DFT results

* cinnabar (HgS) (P3221): rev-vdW-DF2 (remark: doubtful: two programs disagree under rev-vdW-DF2) calculated band gap E_g 1.31 eV [observed: band gap = 2.1 eV (cinnabar (alpha), direct)]
* MgPt6Si (P4/mmm, No. 123): DFT (LDA) volume 14.4 Å^3/atom
* BaZn2GaSi (I4mm, No. 107): hybrid DFT (HSE06) ΔH_f -0.34 eV/atom
* CoAl5 (I4/mcm, No. 140): DFT-PBEsol (remark: without LO-TO splitting) highest phonon wavenumber at q = 0 (without LO–TO splitting) 439 cm^-1